## gaseous GaMe2(dmae), name: (2-dimethylaminoethoxo)dimethylgallium
binary-encounter-Bethe (BEB) theory on Hartree-Fock orbitals with an ωB97M-V threshold results
remark: not checked against measurements
peak total electron-impact ionization cross section: 22.3 Å²
electron energy at the peak of the ionization cross section: 80 eV

## gaseous ZrCl3(OMe), name: trichloro(methoxo)zirconium
binary-encounter-Bethe (BEB) theory on Hartree-Fock orbitals with an ωB97M-V threshold results
remark: not checked against measurements; Hartree-Fock's electronic state may differ from DFT's
peak total electron-impact ionization cross section: 16.4 Å²
electron energy at the peak of the ionization cross section: 77 eV

## gaseous PtCl2(CO)2, name: dicarbonyldichloroplatinum
binary-encounter-Bethe (BEB) theory on Hartree-Fock orbitals with an ωB97M-V threshold results
remark: not checked against measurements; Hartree-Fock's electronic state may differ from DFT's
peak total electron-impact ionization cross section: 15.8 Å²
electron energy at the peak of the ionization cross section: 82 eV

## gaseous VO(OMe), name: methoxooxovanadium
binary-encounter-Bethe (BEB) theory on Hartree-Fock orbitals with an ωB97M-V threshold results
remark: not checked against measurements; its ionization threshold is unsure; Hartree-Fock's electronic state may differ from DFT's
peak total electron-impact ionization cross section: 9.57 Å²
electron energy at the peak of the ionization cross section: 87 eV

## gaseous VI3, name: vanadium triiodide
binary-encounter-Bethe (BEB) theory on Hartree-Fock orbitals with an ωB97M-V threshold results
remark: not checked against measurements; its ionization threshold is unsure; Hartree-Fock's electronic state may differ from DFT's
peak total electron-impact ionization cross section: 18.1 Å²
electron energy at the peak of the ionization cross section: 56 eV

## gaseous Ta(NtBu)F, name: (tert-butylimido)fluorotantalum
binary-encounter-Bethe (BEB) theory on Hartree-Fock orbitals with an ωB97M-V threshold results
remark: not checked against measurements; Hartree-Fock's electronic state may differ from DFT's; spin-contaminated
peak total electron-impact ionization cross section: 18.3 Å²
electron energy at the peak of the ionization cross section: 75 eV

## gaseous AlH2(nBu), name: butyldihydridoaluminium
binary-encounter-Bethe (BEB) theory on Hartree-Fock orbitals with an ωB97M-V threshold results
remark: not checked against measurements
peak total electron-impact ionization cross section: 14.5 Å²
electron energy at the peak of the ionization cross section: 69 eV

## gaseous Sb(OMe)2, name: dimethoxoantimony
binary-encounter-Bethe (BEB) theory on Hartree-Fock orbitals with an ωB97M-V threshold results
remark: not checked against measurements
peak total electron-impact ionization cross section: 12.5 Å²
electron energy at the peak of the ionization cross section: 77 eV

## gaseous ZnCl(NC4H8), name: chloro(pyrrolidino)zinc
binary-encounter-Bethe (BEB) theory on Hartree-Fock orbitals with an ωB97M-V threshold results
remark: not checked against measurements
peak total electron-impact ionization cross section: 17.6 Å²
electron energy at the peak of the ionization cross section: 78 eV

## gaseous Zn(NEtMe)2, name: bis(ethylmethylamido)zinc
binary-encounter-Bethe (BEB) theory on Hartree-Fock orbitals with an ωB97M-V threshold results
remark: not checked against measurements
peak total electron-impact ionization cross section: 23.8 Å²
electron energy at the peak of the ionization cross section: 78 eV

## gaseous Si(nPr)F3, name: trifluoro(propyl)silane
binary-encounter-Bethe (BEB) theory on Hartree-Fock orbitals with an ωB97M-V threshold results
remark: not checked against measurements
peak total electron-impact ionization cross section: 12.2 Å²
electron energy at the peak of the ionization cross section: 92 eV

## gaseous B(SH)3, name: tris(sulfanyl)borane
binary-encounter-Bethe (BEB) theory on Hartree-Fock orbitals with an ωB97M-V threshold results
remark: not checked against measurements
peak total electron-impact ionization cross section: 13.3 Å²
electron energy at the peak of the ionization cross section: 64 eV

## gaseous BMe(NMe2), name: (dimethylamido)(methyl)boron
binary-encounter-Bethe (BEB) theory on Hartree-Fock orbitals with an ωB97M-V threshold results
remark: not checked against measurements
peak total electron-impact ionization cross section: 12.7 Å²
electron energy at the peak of the ionization cross section: 74 eV

## gaseous NbOCl, name: chlorooxoniobium
binary-encounter-Bethe (BEB) theory on Hartree-Fock orbitals with an ωB97M-V threshold results
remark: not checked against measurements; Hartree-Fock's electronic state may differ from DFT's
peak total electron-impact ionization cross section: 9.21 Å²
electron energy at the peak of the ionization cross section: 74 eV

## gaseous SrCl, name: strontium monochloride
binary-encounter-Bethe (BEB) theory on Hartree-Fock orbitals with an ωB97M-V threshold results
remark: not checked against measurements
peak total electron-impact ionization cross section: 9.07 Å²
electron energy at the peak of the ionization cross section: 42 eV

## gaseous BiPh3, name: triphenylbismuth
binary-encounter-Bethe (BEB) theory on Hartree-Fock orbitals with an ωB97M-V threshold results
remark: not checked against measurements
peak total electron-impact ionization cross section: 42.4 Å²
electron energy at the peak of the ionization cross section: 70 eV